We ran DFT-LDA on ordered Hf0.5Zr0.5S0.5Se1.5 (Pm, no. 6) and found that its ΔE_f is -1.44 eV/atom.
We ran EAM (force field) on CuNi (P-6m2) (1 + 1 superlattice) and found that its atomic volume is 11.5 Å^3/atom.
We ran GW (G0W0@HSE06) on ScN (P42/mnm, no. 136) and found that its median optical transition energy E_med is 7.502 eV.
When Eu4Bi2O (I4/mmm, no. 139) is calculated with DFT (r2SCAN), the total magnetic moment per atom is 4.00 μB/atom.
We ran DFT (r2SCAN) on ordered Ba0.5Sr0.5MgCoGa2 (P4/mmm, no. 123) (1 + 1 superlattice) and found that its c33 is 150.0 GPa, its c44 is 22.73 GPa, its Hill-averaged Poisson ratio is 0.241, its aggregate compressional wave velocity V_P is 4.701 km s⁻¹, its polycrystalline shear wave velocity is 2.745 km s⁻¹ and its Debye temperature from elastic constants is 328.3 K.
When Ba2H2O2BrCl (P3m1, no. 156) (1 + 1 superlattice) is calculated with DFT (PBEsol), the orientationally averaged electronic relative permittivity ε_r,∞ is 3.007, the long-wavelength refractive index n_∞ averaged over polarisation directions is 1.734 and the double refraction (n_e − n_o) is -0.012.
When ZnGePSb (Cc, no. 9) is calculated with DFT (PBEsol), the ΔE_f is -0.07 eV/atom.
We ran DFT (PBEsol) on Zr2HfGeO8 (I-4) (1 + 1 superlattice) and found that its atomic volume is 10.8 Å^3/atom.
When Y2Cr2In (Cmmm, no. 65) is calculated with DFT (r2SCAN), the near-Fermi-level density of states (DOS, window half-width ≈ 0.4 eV) is 0.943 states/eV per atom.
When Rh2AlIn (Fm-3m) (1 + 1 superlattice) is calculated with PBEsol+DMFT, the largest long-lived d-shell local moment in the paramagnetic state is 0.065 μ_B, the largest equal-time local magnetic moment of any d shell is 1.131 μ_B and the mass enhancement factor is 1.110.
We ran hybrid DFT (HSE06) on LiCo2Si (Fm-3m, no. 225) and found that its theoretical band gap E_g is 0.00 eV.
We ran mBJ on Al2Te3 (I41md, no. 109) and found that its hole eff. mass (directional harmonic avg.) is 0.534 m0.
We ran WC on Co6Al5Ge (Cmmm) and found that its total magnetic moment per atom is 0.12 μB/atom.
We ran DFT (PBEsol) on HfSb2 (P4/nmm, no. 129) (remark: doubtful) and found that its c12 is 98.11 GPa.
We ran LAK on Zr4Mn3Rh (P4/mmm, no. 123) and found that its optical reflectance for 589 nm light is 46.37 %, its n at 589 nm is 2.263, its optical constant k at λ = 589 nm is 2.496, its n at 193 nm is 1.344 and its optical constant k at λ = 193 nm is 2.331.
We ran DFT (r2SCAN) on MnFeCoGa (Pmm2, no. 25) (2 + 2 superlattice) and found that its mean distance to the closest neighbouring atom is 2.479 angstrom.